Computed values

Within rev-vdW-DF2, an ordered monolayer of the amine C18H39N (R-NH2 → RNH2*, R = octadecyl) on (110) face of bare copper (5.58 molecules per nm², 1 per cell) is found to have a number of gauche dihedrals in the tail chains of 0 per cell, an average number of bonds to the surface of 1 per molecule and a d(N_mol–Cu_surf) of 2.11 angstrom.
Within rev-vdW-DF2, an ordered monolayer of the phosphonic acid C10H6F17O3P (R-PO(OH)2 → RPO3* + H2, R = 1H,1H,2H,2H-perfluorodecyl) on (111) face of bare silver (2.32 molecules per nm², 1 per cell) is found to have a number of gauche dihedrals in the tail chains of 0 per cell, an average number of bonds to the surface of 4 per molecule and an average adsorbate–substrate bond length d(O–Ag) of 2.27 angstrom.
An ordered monolayer of the sulfonic acid C12H26O3S (R-SO3H → RSO3* + H*, R = dodecyl, H* on a surface anion) on bare rutile TiO2(110) (5.23 molecules per nm², 2 per cell) was studied in rev-vdW-DF2 (remark: sensitive to the slab's thickness; not every molecule is bonded to the surface; protons moved, so the layer isn't quite the equation's product), where its number of gauche dihedrals in the tail chains equals 0 per cell, its average number of bonds to the surface equals 1 per molecule and its average adsorbate–substrate bond length d(O–Ti) equals 2.10 angstrom.
Within rev-vdW-DF2, an ordered monolayer of the amine C10H6F17N (R-NH2 → RNH2*, R = 1H,1H,2H,2H-perfluorodecyl) on Ta-terminated (0001) face of θ-TaN (3.36 molecules per nm², 1 per cell) is found to have a number of gauche dihedrals in the tail chains of 0 per cell, an average number of bonds to the surface of 1 per molecule and a d(N_mol–Ta_surf) of 2.34 angstrom.
Within rev-vdW-DF2, an ordered monolayer of the amine C18H39N (R-NH2 → RNH2*, R = octadecyl) on (111) face of bare nickel (5.5 molecules per nm², 2 per cell) is found to have a number of gauche dihedrals in the tail chains of 0 per cell, an average number of bonds to the surface of 1 per molecule and an average adsorbate–substrate bond length d(N–Ni) of 2.06 angstrom.
An ordered monolayer of the alcohol C4H10O (R-OH → RO* + H*, R = butyl, H* on a surface anion) on bare wurtzite ZnO(10-10) (3.98 molecules per nm², 2 per cell) was studied in rev-vdW-DF2 (remark: protons moved, so the layer isn't quite the equation's product), where its number of gauche dihedrals in the tail chains equals 0 per cell, its average number of bonds to the surface equals 1 per molecule and its average adsorbate–substrate bond length d(O–Zn) equals 1.98 angstrom.
An ordered monolayer of the sulfonic acid C10H5F17O3S (R-SO3H → RSO3* + H*, R = 1H,1H,2H,2H-perfluorodecyl, H* on a surface anion) on unpassivated (110) face of rutile-structured SnO2 (1.86 molecules per nm², 2 per cell) was studied in rev-vdW-DF2 (remark: sensitive to the slab's thickness), where its number of gauche dihedrals in the tail chains equals 0 per cell, its average number of bonds to the surface equals 2 per molecule and its average adsorbate–substrate bond length d(O–Sn) equals 2.21 angstrom.
Within rev-vdW-DF2, an ordered monolayer of the phosphonic acid C4H11O3P (R-PO(OH)2 → RPO3H* + ½ H2, R = butyl) on (0001) face of bare titanium (3.37 molecules per nm², 1 per cell) (remark: r2SCAN+rVV10's magnetism here may be an artefact; a packing that reacted further is lower, so the layer may not last; without spin, though the layer may be magnetic) is found to have a number of gauche dihedrals in the tail chains of 0 per cell, an average number of bonds to the surface of 4 per molecule and an average adsorbate–substrate bond length d(O–Ti) of 2.20 angstrom.
Within rev-vdW-DF2, an ordered monolayer of the phosphonic acid C18H39O3P (R-PO(OH)2 → RPO3H* + ½ H2, R = octadecyl) on (0001) face of bare cobalt (3.17 molecules per nm², 1 per cell) is found to have a number of gauche dihedrals in the tail chains of 0 per cell, an average number of bonds to the surface of 2 per molecule and an average adsorbate–substrate bond length d(O–Co) of 1.99 angstrom.
Within rev-vdW-DF2, an ordered monolayer of the amine C4H11N (R-NH2 → RNH2*, R = butyl) on bare Pd(111) (5.09 molecules per nm², 1 per cell) (remark: r2SCAN+rVV10's magnetism here may be an artefact) is found to have a number of gauche dihedrals in the tail chains of 0 per cell, an average number of bonds to the surface of 1 per molecule and a d(N_mol–Pd_surf) of 2.19 angstrom.
An ordered monolayer of the thiol C8H18S (R-SH → RS* + H*, R = octyl, H* on a surface anion) on bare MgO(100) surface (4.55 molecules per nm², 2 per cell) was studied in rev-vdW-DF2 (remark: protons moved, so the layer isn't quite the equation's product), where its number of gauche dihedrals in the tail chains equals 0 per cell, its average number of bonds to the surface equals 1 per molecule and its average adsorbate–substrate bond length d(S–Mg) equals 2.69 angstrom.
An ordered monolayer of the thiol C11H24S (R-SH → RS* + ½ H2, R = undecyl) on bare RuAl(110) surface (5.32 molecules per nm², 2 per cell) was studied in rev-vdW-DF2 (remark: r2SCAN+rVV10's magnetism here may be an artefact), where its number of gauche dihedrals in the tail chains equals 0 per cell, its average number of bonds to the surface equals 2 per molecule and its average adsorbate–substrate bond length d(S–Ru) equals 2.35 angstrom.
Within rev-vdW-DF2, an ordered monolayer of the carboxylic acid C19H38O2 (R-COOH → RCOO* + ½ H2, R = octadecyl) on bare W2N(001) crystallizing in the tetragonal β-Mo2N type (3.64 molecules per nm², 2 per cell) is found to have a number of gauche dihedrals in the tail chains of 0 per cell, an average number of bonds to the surface of 2 per molecule and an average adsorbate–substrate bond length d(O–W) of 2.11 angstrom.
An ordered monolayer of the amine C10H6F17N (R-NH2 → RNH2*, R = 1H,1H,2H,2H-perfluorodecyl) on bare WC(0001), ending in W (3.42 molecules per nm², 1 per cell) was studied in rev-vdW-DF2, where its number of gauche dihedrals in the tail chains equals 0 per cell, its average number of bonds to the surface equals 1 per molecule and its d(N_mol–W_surf) equals 2.33 angstrom.
Within rev-vdW-DF2, an ordered monolayer of the sulfonic acid C18H38O3S (R-SO3H → RSO3* + H*, R = octadecyl, H* on a surface anion) on clean β-Ga2O3(010) (2.91 molecules per nm², 2 per cell) is found to have a number of gauche dihedrals in the tail chains of 0 per cell, an average number of bonds to the surface of 1.5 per molecule and an average adsorbate–substrate bond length d(O–Ga) of 1.92 angstrom.
Within rev-vdW-DF2, an ordered monolayer of the amine C4H11N (R-NH2 → RNH2*, R = butyl) on clean h-La2O3(0001) surface (2.99 molecules per nm², 2 per cell) is found to have a number of gauche dihedrals in the tail chains of 0 per cell, an average number of bonds to the surface of 1 per molecule and an average adsorbate–substrate bond length d(N–La) of 2.73 angstrom.